First-principles data

crystal & theory & remark & result \\
\hline
SnS (100) [Pnma] covered by MoTe$_{2}$ (0001) [P6$_{3}$/mmc] & r2SCAN+rVV10 & - & interfacial work of separation 0.38 J m-2; minimum interfacial distance 3.60 Å; interface dipole 0.03 eV \\
Au (001)/delafossite-structured PtCoO$_{2}$ (11−20) & r2SCAN+rVV10 & - & interfacial work of separation 1.86 J m-2; work of adhesion (capped at twice the metal surface energy) 1.86 J m-2; Young's contact angle 70 degrees; vertical distance across the interface 2.15 Å \\
BaSe$_{3}$ (100) [P-42$_{1}$m] covered by GaGeTe (0001) [R-3m] & r2SCAN+rVV10 & - & interfacial work of separation 0.31 J m-2; minimum interfacial distance 3.29 Å; interface dipole -0.21 eV \\
CdS (11-20) [P6$_{3}$mc] covered by HfSi (001) [Pnma] & r2SCAN+rVV10 & this method failed a lab check: work of separation & interfacial work of separation 1.28 J m-2 \\